Calculated properties

Calculations on BaBi2Ta2O9 in I4/mmm with Meep, on r²SCAN with the gap of HSE06 yield a zone efficiency of a planar lens at 532 nm of 48 %.
Calculations on Hg2ReO5 in P-1 with Meep, on r²SCAN+rVV10 with the gap of HSE06 yield a zone efficiency of a planar lens at 532 nm of 43.3 %.
Calculations on Ba4O12TiZr3 in P4/mmm with Meep, on r²SCAN with the gap of HSE06 yield a zone efficiency of a planar lens at 532 nm of 35 %.
Calculations on CdMgSe2 in P-4m2 with Meep, on r²SCAN+rVV10 with the gap of HSE06 yield a zone efficiency of a planar lens at 532 nm of 56.7 %.
With Meep, on r²SCAN with the gap of HSE06, we obtain for Sr3Ga3N5 in P-1 a zone efficiency of a planar lens at 532 nm of 55.5 %.
Calculations on GeK2Se3 in P-1 with Meep, on r²SCAN with the gap of HSE06 yield a zone efficiency of a planar lens at 532 nm of 41 %.
With Meep, on r²SCAN with the gap of HSE06, we obtain for Ca3N4U in I4/mmm (gap: own, wavelength: 532, pitch: 239, height: 266) a zone efficiency of a planar lens at 532 nm of 70.4 %.
With Meep, on r²SCAN with the gap of HSE06, we obtain for O5Sc2Ti in Pnma a zone efficiency of a planar lens at 532 nm of 36.9 %.